Calculated properties

Formula & Case & Method & Remark & Zero point energy (ZPE) [eV] \\
\hline
gaseous AsCl2(hmds)⁻ & doublet, anion of: (bis(trimethylsilyl)amino)dichloroarsine & ωB97X-D3(BJ) & - & 6.325 \\
gaseous RuH(hfac)(CO)2⁻ & doublet, anion of: dicarbonyl(hexafluoroacetylacetonato)hydridoruthenium & ωB97X-D3(BJ) & - & 2.481 \\
gaseous VHEt3⁻ & triplet, anion of: triethylhydridovanadium & ωB97X-D3(BJ) & - & 5.293 \\
gaseous Se(NH2)(NEt2)⁻ & doublet, anion of: amido(diethylamido)selenium & ωB97X-D3(BJ) & the ion is at best metastable & 4.406 \\